Simulation summary

At the PET-MAD-S 1.6 (machine-learned potential) level, Sn₂Ge₂SSe₃ [R-3m, rhombohedral] (+2.4% biaxial strain in the (0001) plane, other dimensions held) shows a strain-induced change in total energy of 10.27 meV atom⁻¹ and a direction-averaged in-plane stress σ_ip (positive for tension) of 2.720 GPa.
At the PET-OMat-S (machine-learned potential) level, GaPSe₄ [I-4, tetragonal] (-3.6% biaxial strain in the (001) plane) shows a strain-induced change in total energy of 2.916 meV atom⁻¹ and a direction-averaged in-plane stress σ_ip (positive for tension) of -0.469 GPa.
According to DFT (PBE), Ba₃SrNb₂O₉ [P-3m1, trigonal] (-1.5% biaxial strain in the (0001) plane) has a strain-induced change in total energy of 4.510 meV atom⁻¹ and a direction-averaged in-plane stress σ_ip (positive for tension) of -2.891 GPa.
At the CHGNet 0.3.0+D3(BJ) (machine-learned potential) level, LaSb₅O₁₂ [R-3m, rhombohedral] (-1.2% biaxial strain in the (0001) plane) shows a strain-induced change in total energy of 2.633 meV atom⁻¹ and a direction-averaged in-plane stress σ_ip (positive for tension) of -2.530 GPa.
According to PBE+D3(BJ), Bi₃SbTe₆ [R3m, rhombohedral] (+1% biaxial strain in the (001) plane, other dimensions held) has a strain-induced change in total energy of 1.801 meV atom⁻¹ and a direction-averaged in-plane stress σ_ip (positive for tension) of 0.887 GPa.
At the DFT (PBEsol) level, Ba2LaAg3O6 [P4/mmm] (+4.5% biaxial strain in the (110) plane) shows a strain-induced change in total energy of 25.22 meV atom⁻¹ and a direction-averaged in-plane stress σ_ip (positive for tension) of 5.061 GPa.
At the PET-MAD-S 1.6 (machine-learned potential) level, Hf₂Ti₆CN₃ [C2/m, monoclinic] (-4.5% uniaxial strain along [100]) shows a strain-induced change in total energy of 0.706 meV atom⁻¹ and a uniaxial stress σ (positive in tension) of 0.469 GPa.
At the GFN1-xTB (tight binding) level, Co₂Ni₂GeSi₃ [Pm, monoclinic] (+2% uniaxial strain along [001], other dimensions held) shows a strain-induced change in total energy of 2.507 meV atom⁻¹ and a uniaxial stress σ (positive in tension) of 3.037 GPa.
According to CHGNet 0.3.0 (machine-learned potential), cesium manganese iodide [P6₃/mmc, hexagonal] (-3.6% biaxial strain in the (0001) plane) has a strain-induced change in total energy of 6.546 meV atom⁻¹ and a direction-averaged in-plane stress σ_ip (positive for tension) of -0.780 GPa.
At the MACE-MPA-0+D3(BJ) (machine-learned potential) level, RbLaS2 [R-3m] (+1.6% uniaxial strain along [0001], other dimensions held) shows a strain-induced change in total energy of 1.481 meV atom⁻¹ and a uniaxial stress σ (positive in tension) of 0.973 GPa.
According to DFT (PBE), Cd₅SeTe₄ [R3m, rhombohedral] (-1.6% biaxial strain in the (0001) plane) has a strain-induced change in total energy of 3.845 meV atom⁻¹ and a direction-averaged in-plane stress σ_ip (positive for tension) of -1.104 GPa.
At the BLYP level, cuprous oxide [Pn-3m, cubic] (-1.5% biaxial strain in the (001) plane) shows a strain-induced change in total energy of 1.165 meV atom⁻¹ and a direction-averaged in-plane stress σ_ip (positive for tension) of -0.874 GPa.
At the PET-OMAD-S (machine-learned potential) level, Cu₄In₃AlO₈ [P2/m, monoclinic] (+1% uniaxial strain along [001]) shows a strain-induced change in total energy of 0.957 meV atom⁻¹ and a uniaxial stress σ (positive in tension) of 2.449 GPa.
At the PET-OMat-S (machine-learned potential) level, Al₇PAs₆ [Imm2, orthorhombic] (+0.5% biaxial strain in the (001) plane) shows a strain-induced change in total energy of 0.399 meV atom⁻¹ and a direction-averaged in-plane stress σ_ip (positive for tension) of 0.544 GPa.
According to DFT (PBE), MgSO4 [Cmcm] (+5.4% shear strain between [010] and [100]) has a strain-induced change in total energy of 4.426 meV atom⁻¹ and a stress in shear of 2.272 GPa.
According to DFT-LDA, MgTiS₃ [P1, triclinic] (+1.5% shear strain between [100] and [010]) has a strain-induced change in total energy of 0.421 meV atom⁻¹ and a stress in shear of 0.491 GPa.
At the DFT-LDA level, Sn₂SeTe [Amm2, orthorhombic] (+3% biaxial strain in the (001) plane, other dimensions held) shows a strain-induced change in total energy of 19.49 meV atom⁻¹ and a direction-averaged in-plane stress σ_ip (positive for tension) of 3.461 GPa.
At the rigid-ion Morse (force field) level, Ni₄TiSiO₈ [F-43m, cubic] (+1.6% uniaxial strain along [001], other dimensions held) shows a strain-induced change in total energy of 2.034 meV atom⁻¹ and a uniaxial stress σ (positive in tension) of 3.921 GPa.
According to SevenNet-0 (machine-learned potential), CoNiSi₄ [P4/mmm, tetragonal] (+1.5% biaxial strain in the (001) plane) has a strain-induced change in total energy of 1.431 meV atom⁻¹ and a direction-averaged in-plane stress σ_ip (positive for tension) of 1.315 GPa.
According to r2SCAN+rVV10, Ca₂ScVO₆ [I4/m, tetragonal] (+1% biaxial strain in the (001) plane) has a strain-induced change in total energy of 2.095 meV atom⁻¹ and a direction-averaged in-plane stress σ_ip (positive for tension) of 2.915 GPa.
At the PET-OMat-S (machine-learned potential) level, CaSrTi₂O₆ [Amm2, orthorhombic] (-1% biaxial strain in the (001) plane) shows a strain-induced change in total energy of 2.512 meV atom⁻¹ and a direction-averaged in-plane stress σ_ip (positive for tension) of -3.350 GPa.
According to DFT (PBE), Sn₂GeSeTe₂ [P-3m1, trigonal] (+3.6% shear strain between [0001] and [1-100]) has a strain-induced change in total energy of 5.766 meV atom⁻¹ and a stress in shear of 1.775 GPa.
At the DFT (PBE) level, PZT 60/40 [R3m, rhombohedral] (+2.4% biaxial strain in the (0001) plane) shows a strain-induced change in total energy of 12.14 meV atom⁻¹ and a direction-averaged in-plane stress σ_ip (positive for tension) of 5.777 GPa.
At the PET-OMAD-S (machine-learned potential) level, tantalum pentoxide [Pmmn, orthorhombic] (-2.25% uniaxial strain along [010], other dimensions held) (remark: doubtful) shows a strain-induced change in total energy of 8.035 meV atom⁻¹ and a uniaxial stress σ (positive in tension) of -8.278 GPa.